Formula, Symmetry, Method, Shear modulus (Hill average) [GPa], Young's modulus (Hill average) [GPa], Elastic constant C11 [GPa], Elastic constant C12 [GPa], Elastic constant C44 [GPa], Poisson's ratio (Hill average), expt.
Fe, Fm-3m, PET-OMat-S (machine-learned potential), 99.83, 229.0, 168.1, 78.24, 169.0, 0.147, "Fe (bcc, Im-3m): shear modulus 81.6 GPa, Young's modulus 200 GPa (average); Fe (α): Poisson's ratio 0.29 (298 K, isotropic solid)"